Simulation summary

crystal, space group, case, theory, remark, result
HfO2, Pca21, "Si on Hf's site next to Si on Hf's site, in its lowest form at each charge", r²SCAN, not checked against measurements, "relaxation volume in charge state 0 -8.4 Å^3; biaxial strain coefficient of the formation energy, (001) plane, tensile strain positive, charge state q = 0 -22 meV/%; strain derivative of the defect formation energy under uniaxial tension along [100], charge state 0 -124 meV/%"
fcc metallic silver, -, P on a lattice site, GGA-PBEsol, this method missed its lab check, "relaxation volume ΔV_rel -1.1 Å^3; biaxial strain coefficient of the formation energy, (111) plane, tensile strain positive 9 meV/%; slope of defect formation energy vs. axial tensile strain, uniaxial stress in the [100] direction 1 meV/%"
zinc blende SiGe, -, "interstitial Cu, ordered alloy, ground-state structure in each charge state", r²SCAN, not checked against measurements, "relaxation volume in charge state 0 6.9 Å^3; biaxial strain coefficient of the formation energy, (001) plane, tensile strain positive, charge state q = 0 -47 meV/%; strain derivative of the defect formation energy under uniaxial tension along [110], charge state 0 -23 meV/%"
wurtzite aluminium nitride, No. 186, "Li–H complex (Li_{Al}–Hᵢ), ground-state structure at each charge state q", r²SCAN, not checked against measurements, "relaxation volume in charge state -1 with the Fermi level at the valence band maximum 5.3 Å^3; relaxation volume in charge state -1 with the Fermi level at the conduction band minimum -1.5 Å^3; gradient of formation energy against tensile biaxial strain, (001) plane, charge -1, p-type limit (E_F at VBM) -202 meV/%; first derivative of the defect formation energy with respect to tensile strain, [100] uniaxial stress, q = -1, Fermi level pinned at the top of the valence band -72 meV/%"
3C-carborundum, -, "interstitial Pt, in the lowest-energy configuration along its migration path", HSE, not checked against measurements, relaxation volume in charge state 0 20.9 Å^3
hafnium zirconate, No. 7, "Hf-site Rh, ordered alloy, ground-state structure in each charge state", HSE, not checked against measurements, relaxation volume in charge state +1 with the Fermi level at the valence band maximum 1.1 Å^3; relaxation volume in charge state +1 with the Fermi level at the conduction band minimum 2.9 Å^3
Ru, Fm-3m, Sb on Ru's site at the intrinsic stacking fault on (111), r²SCAN (VASP), -, V_rel (far from the fault) 6.6 Å^3
c-elemental silicon, -, "N–Ni complex (N_{Si}–Niᵢ), ground-state structure at each charge state q", DD-r²SCAN, -, "relaxation volume in charge state +1 with the Fermi level at the valence band maximum -12.4 Å^3; relaxation volume in charge state +1 with the Fermi level at the conduction band minimum -15.1 Å^3; lowest (most negative or least positive) strain derivative of the formation energy among defect orientations, (001) biaxial tension, charge state +1, Fermi level at the valence band maximum 79 meV/%; upper bound over defect orientations of the formation energy change per unit tensile biaxial strain in the (001) plane, charge +1, Fermi level at VBM 118 meV/%; strain derivative of the defect formation energy for uniaxial stress along [110] (tensile strain positive), charge state +1, E_F at the VBM, minimum over defect orientations -12 meV/%; max. dE_f/dε over orientations (uniaxial stress ∥ [110], tensile ε > 0, q = +1, E_F = E_VBM) 98 meV/%"